Calculated properties

According to r2SCAN meta-GGA, Pb1 Sn1 Te2 [Pmma] has a longest Sn–neighbour distance in the first coordination sphere of 3.228 Å.

According to DFT (PBEsol), ordered Ge$_{0.5}$Sn$_{0.25}$Si$_{0.25}$O$_2$ [P1] (-2.25% biaxial strain in the (001) plane) has a longest Sn–neighbour distance in the first coordination sphere of 1.947 Å and an out-of-plane strain ε$_⊥$ for the (001) orientation of 0.878 %.

According to DFT (PBEsol), SnSiO4 [C2] (+0.8% uniaxial strain along [010]) has a longest Sn–neighbour distance in the first coordination sphere of 1.945 Å and an average lateral strain of -0.281 %.

According to DFT (PBEsol), Cu6 Mo1 S8 Sn1 [Pm] (+1% biaxial strain in the (001) plane) has a longest Sn–neighbour distance in the first coordination sphere of 2.437 Å and an out-of-plane strain ε$_⊥$ for the (001) orientation of -1.142 %.

According to DFT (PBE), ordered Sn$_{0.2}$Si$_{0.8}$C [Imm2] (-4.5% biaxial strain in the (001) plane) has a longest Sn–neighbour distance in the first coordination sphere of 2.125 Å and an out-of-plane strain ε$_⊥$ for the (001) orientation of 3.062 %.

At the rVV10 level, Sn4SiC3 [Pmm2] (at 1 GPa) shows a longest Sn–neighbour distance in the first coordination sphere of 3.013 Å and a volume change of -1.749 %.

At the PBE+D3(BJ) level, ZnSnO2 [Pmm2] (at 6 GPa) shows a longest Sn–neighbour distance in the first coordination sphere of 2.251 Å and a volume change of -14.59 %.

According to DFT (PBE), Sn2S3Se [Ima2] (+1% biaxial strain in the (001) plane) has a longest Sn–neighbour distance in the first coordination sphere of 2.733 Å and an out-of-plane strain ε$_⊥$ for the (001) orientation of -0.477 %.

According to DFT (PBE), Au1 Pd1 Sn8 [C222] (+2% biaxial strain in the (001) plane) has a longest Sn–neighbour distance in the first coordination sphere of 3.138 Å and an out-of-plane strain ε$_⊥$ for the (001) orientation of -1.817 %.

According to r²SCAN+D3(BJ), SnGeO3 [C2/m] (-1.5% biaxial strain in the (001) plane) has a longest Sn–neighbour distance in the first coordination sphere of 2.129 Å.

At the DFT (PBEsol) level, ordered Sn$_{1.5}$Ge$_{0.5}$SiN$_4$ [Pm] (+2.4% biaxial strain in the (001) plane) shows a longest Sn–neighbour distance in the first coordination sphere of 2.120 Å and an out-of-plane strain ε$_⊥$ for the (001) orientation of -1.848 %.

According to DFT (PBE), ordered Sn$_{0.5}$Ge$_{0.25}$Si$_{0.25}$O$_2$ [Cmmm] (+4.5% biaxial strain in the (001) plane) has a longest Sn–neighbour distance in the first coordination sphere of 2.234 Å and an out-of-plane strain ε$_⊥$ for the (001) orientation of -2.505 %.

At the DFT (PBE) level, ordered Sn$_{0.125}$Si$_{0.375}$Ge$_{0.5}$ [Amm2] (+1.2% biaxial strain in the (010) plane) shows a longest Sn–neighbour distance in the first coordination sphere of 2.621 Å and an out-of-plane strain ε$_⊥$ for the (010) orientation of -0.545 %.

At the PBE+D3(BJ) level, Re2 Sn1 Te8 W1 [Pm] (at 2 GPa) shows a longest Sn–neighbour distance in the first coordination sphere of 3.380 Å and a volume change of -4.712 %.

At the DFT (PBEsol) level, Cd1 Cu2 S2 Sn1 Te2 [Fmm2] (+3% biaxial strain in the (001) plane) shows a longest Sn–neighbour distance in the first coordination sphere of 2.758 Å and an out-of-plane strain ε$_⊥$ for the (001) orientation of -3.911 %.

According to r2SCAN meta-GGA, Ag5 Cu1 Sn2 [Pmm2] (-0.5% uniaxial strain along [010]) has a longest Sn–neighbour distance in the first coordination sphere of 3.053 Å and an average lateral strain of 0.179 %.

According to DFT-LDA, Ag5 Ni1 Sn2 [Pmm2] (at 3 GPa) has a longest Sn–neighbour distance in the first coordination sphere of 2.982 Å and a volume change of -2.283 %.

According to DFT (PBEsol), ordered Sn$_{0.625}$Si$_{0.375}$ [P1] (-1.6% biaxial strain in the (001) plane) has a longest Sn–neighbour distance in the first coordination sphere of 3.076 Å and an out-of-plane strain ε$_⊥$ for the (001) orientation of 1.364 %.

According to DFT (PBEsol), ordered Sn$_{0.25}$Si$_{0.75}$O$_2$ [C2] (-1.2% biaxial strain in the (001) plane) has a longest Sn–neighbour distance in the first coordination sphere of 1.950 Å and an out-of-plane strain ε$_⊥$ for the (001) orientation of 0.005 %.

At the DFT (PBE) level, ordered Si$_{0.5}$Sn$_{0.5}$ [Pmma] (-0.75% biaxial strain in the (001) plane) shows a longest Sn–neighbour distance in the first coordination sphere of 2.792 Å and an out-of-plane strain ε$_⊥$ for the (001) orientation of 0.618 %.

According to DFT (PBE), ordered Sn$_{0.375}$Si$_{0.125}$Ge$_{0.5}$ [Cm] (+0.5% biaxial strain in the (001) plane) has a longest Sn–neighbour distance in the first coordination sphere of 2.813 Å and an out-of-plane strain ε$_⊥$ for the (001) orientation of -0.323 %.

At the DFT (PBEsol) level, Ni1 Pd1 Sn2 [Pmc2$_1$] shows a longest Sn–neighbour distance in the first coordination sphere of 2.885 Å.

According to r2SCAN meta-GGA, Sn4GeSi3 [Pmm2] (-1.2% biaxial strain in the (010) plane) has a longest Sn–neighbour distance in the first coordination sphere of 2.756 Å and an out-of-plane strain ε$_⊥$ for the (010) orientation of 0.658 %.

According to DFT (PBEsol), ordered Sn$_{0.5}$Ge$_{0.25}$Si$_{0.25}$ [Pmm2] has a longest Sn–neighbour distance in the first coordination sphere of 2.764 Å.